Simulation summary

At the r2SCAN+rVV10 level, hexagonal NbN (101̄1) on a BeO (101̄0) substrate, fit 2 (remark: this method failed a lab check: work of separation) shows a separation work of 1.30 J/m^2.

According to r2SCAN+rVV10, R3m BaTiO3(11-20) on P63/mmc MgMoN2(10-12) has a separation work of 1.36 J/m^2, a shortest film–substrate distance of 1.95 Å and an interfacial dipole of -0.855 eV.

According to r2SCAN+rVV10, HfSe₃ (001) on a SiC (110) [F4̄3m] substrate has a separation work of 0.378 J/m^2, a shortest film–substrate distance of 2.54 Å and an interfacial dipole of -0.777 eV.

According to r2SCAN+rVV10, Na₂S₅ (110) on a cubic La₂O₃ (110) substrate has a separation work of 0.445 J/m^2, a shortest film–substrate distance of 2.28 Å and an interfacial dipole of 0.367 eV.

According to r2SCAN+rVV10, Fm-3m Xe(100) on P3221 CaIr2P2(10-10) has a separation work of 0.236 J/m^2, a shortest film–substrate distance of 2.95 Å and an interfacial dipole of -0.662 eV.

At the r2SCAN+rVV10 level, LaRh₂ (100) on a Hf₅Al₃N (101̄0) substrate shows a separation work of 3.76 J/m^2, a shortest film–substrate distance of 2.41 Å and a contact potential of -0.709 eV.

At the r2SCAN+rVV10 level, SrHfO₃ (010) on a SrTiO₃ (100) substrate shows a separation work of 3.04 J/m^2, a shortest film–substrate distance of 1.95 Å and an interfacial dipole of -2.71 eV.

According to r2SCAN+rVV10, Ba₄Ta₂O₉ (101̄2) on a ScAlN₂ (010) [wurtzite (10-10)] substrate, fit 3 has a separation work of 1.04 J/m^2, a shortest film–substrate distance of 2.02 Å and an interfacial dipole of -0.917 eV.

According to r2SCAN+rVV10, Re(0001) on Ti-ended Ti2SC(0001) (211 MAX structure) has an ideal work of separation (W_sep) of 4.93 J/m^2, a Wad (capped at 2γ_metal) of 4.93 J/m^2, a Young contact angle θY of 57.5 deg and a metal–substrate distance of 2.32 Å.

According to r2SCAN+rVV10, BeO (101̄0) on a TiO₂ (110) [P4₂/mnm] substrate, fit 2 has a separation work of 0.354 J/m^2, a shortest film–substrate distance of 1.87 Å and an interfacial dipole of 1.04 eV.

According to r2SCAN+rVV10, ScAl₃C₃ (101̄4) on a hexagonal GaN (101̄0) substrate, fit 4 has a separation work of 2.47 J/m^2, a shortest film–substrate distance of 1.57 Å and an interfacial dipole of 0.00490 eV.

At the r2SCAN+rVV10 level, WN (101̄0) on a Sb₂Se₃ (100) substrate (remark: this method failed a lab check: work of separation) shows a separation work of 0.334 J/m^2.

According to r2SCAN+rVV10, Si (100) on a K₂UO₄ (001) substrate has a separation work of 0.581 J/m^2, a shortest film–substrate distance of 1.67 Å and an interfacial dipole of 2.74 eV.

At the r2SCAN+rVV10 level, Immm Na2PtO2(011) on R-3m RbErO2(0001) shows a separation work of 0.411 J/m^2, a shortest film–substrate distance of 2.87 Å and an interfacial dipole of 0.234 eV.

According to r2SCAN+rVV10, InP (111)A on a RbErS₂ (0001) substrate, fit 3 has a separation work of 0.328 J/m^2, a shortest film–substrate distance of 3.48 Å and an interfacial dipole of 1.57 eV.

At the r2SCAN+rVV10 level, P63/mmc Hf(0001) on Pmc21 AlInN2(010) [wurtzite (10-10)] (remark: this method failed a lab check: work of separation) shows a separation work of 4.11 J/m^2.

At the r2SCAN+rVV10 level, Fm-3m NdSe(100) on Pm-3m TmMg(100) shows a separation work of 1.32 J/m^2, a shortest film–substrate distance of 2.76 Å and a contact potential of -0.471 eV.

According to r2SCAN+rVV10, NiS (112̄0) on a HfMo₂ (100) substrate has a separation work of 4.34 J/m^2, a shortest film–substrate distance of 2.29 Å and a contact potential of 2.07 eV.

At the r2SCAN+rVV10 level, c-BN (110) on a SrBi₂O₄ (100) substrate shows a separation work of 0.646 J/m^2, a shortest film–substrate distance of 1.54 Å and an interfacial dipole of 2.29 eV.

At the r2SCAN+rVV10 level, R-3m CuInO2(11-20) on P42/mnm Bi2MgO6(110) shows a separation work of 2.11 J/m^2, a shortest film–substrate distance of 1.83 Å and an interfacial dipole of -2.67 eV.

At the r2SCAN+rVV10 level, c-BN (110) on a PtO₂ (010) substrate shows a separation work of 1.88 J/m^2, a shortest film–substrate distance of 1.38 Å and an interfacial dipole of -0.907 eV.

At the r2SCAN+rVV10 level, RbI (100) on a RbAu (110) substrate, fit 2 shows a separation work of 0.247 J/m^2, a shortest film–substrate distance of 3.45 Å and an interfacial dipole of 0.274 eV.

At the r2SCAN+rVV10 level, Ir₃Si (001) on a Ta₃I₇ (001) substrate (remark: this method failed a lab check: work of separation) shows a separation work of 0.672 J/m^2.

At the r2SCAN+rVV10 level, SmRh (110) on a cubic GeTe (110) substrate (remark: this method failed a lab check: work of separation) shows a separation work of 1.97 J/m^2.